At the rev-vdW-DF2//r²SCAN+rVV10 level, the etch step (*Si)SnF3 + HF(g) → *SiH + SnF4(g) (HF breaking the last Sn-Si back bond; once the site has reacted with 2 F2; Sn in place of the reacting Si atom) on F/Si(100)-(2×1) with F-Si-Si-F dimers (simulation cell of 1.18 nm²) (remark: r2SCAN+rVV10 missed its lab check on barriers; may include the relief of strain in an etched pit) shows a reverse barrier (from the adsorbed products) of 1.05 eV. At the HSE06 level, an N dangling bond (backed by two Si and one Ga) near the interface of Si3N4 on the polar faces of GaN (1.3 Å into the amorphous Si3N4 from interface 1, the Ga face, (0001), of GaN against Si3N4, total charge 0, reaction: N• + H2 → N-H + H) (remark: one path at one site in one model; the H2 is bound to the site; the released atom ends up bonded, not free; a doubtful saddle; no saddle lies above both ends; not checked against measurements) shows a reverse barrier of 0.56 eV. At the HSE06-D3(BJ)//r²SCAN+rVV10 level, the etch step (*CH2)(*O)2SiF + H(g) → (*O)2SiF• + *CH3 (H• breaking the Si-C back bond, from the C side; CH2 in place of one of the site's O neighbours) on α-cristobalite SiO2(101) with 4.9 single silanols per nm² (1.63 nm² cell) (remark: this method missed its lab check on barriers; semilocal DFT tends to lower or remove radicals' barriers; the product probably lies well above its usual form) shows a reverse barrier of 1.15 eV. According to HSE06-D3(BJ)//r²SCAN+rVV10, the reaction Ge2H6(g) → GeH3* + GeH3* (dissociative adsorption; GeH3 goes to the Si atom and GeH3 to the Ge atom) at the two atoms of one dimer (bare Si and bare Ge) on otherwise H-passivated Si(001)-2×1 surface (A = 2.36 nm² per surface cell) (remark: r2SCAN+rVV10 missed its lab check on barriers; a lower path may exist; other bonds change too; the product isn't quite the equation's) has a reverse barrier of 1.34 eV.